{"formula": "InAl4GaN6", "sg": "Cm", "xc": "optB88-vdW", "theoretical VBM–CBM gap [eV]": 2.91}
{"formula": "Ba6S5Te", "sg": "C2/m", "case": "+4.5% shear strain between [001] and [010]", "xc": "PBEsol", "theoretical VBM–CBM gap [eV]": 1.73}